monoclinic HfO2 (space group P21/c), In on Hf's site next to interstitial H, net spin 0 μB at charge 0 and 1 μB at charge -1
functional: r²SCAN
remark: one charge is never the lowest (negative U); one charge would lose its carrier to a band; from an extrapolated curve; such barriers missed their lab check, and real ones can be far lower
classical capture barrier from the configuration-coordinate curves (electron capture at charge 0): 0.25 eV
Marcus capture barrier (electron capture at charge 0): 0.27 eV

alpha-quartz SiO2 (space group P3221), B on Si's site next to P on Si's site, net spin 1 μB at charge -1 and 0 μB at charge -2, in a metastable form at charge -2
functional: DD-r2SCAN
remark: one charge is never the lowest (negative U); the pair isn't bound at some charges; one vibration describes it poorly; such barriers missed their lab check, and real ones can be far lower
classical capture barrier from the configuration-coordinate curves (electron capture at charge -1): 0.01 eV
Marcus capture barrier (electron capture at charge -1): 0.01 eV

germanium, As–Bi complex (As_Ge–Bi_Ge), net spin 1 μB at charge +1 and 0 μB at charge 0
functional: r²SCAN
remark: one charge is never the lowest (negative U); it has rearranged away from the named sites; one vibration describes it poorly; such barriers missed their lab check, and real ones can be far lower
classical capture barrier from the configuration-coordinate curves (hole capture at charge 0): 0.17 eV

h-boron nitride, H interstitial, net spin 0 μB at charge +1 and 1 μB at charge 0
functional: HISS
remark: one charge is never the lowest (negative U); the carrier changes its orbital on the way; from an extrapolated curve; such barriers missed their lab check, and real ones can be far lower
classical capture barrier from the configuration-coordinate curves (electron capture at charge +1): 0.01 eV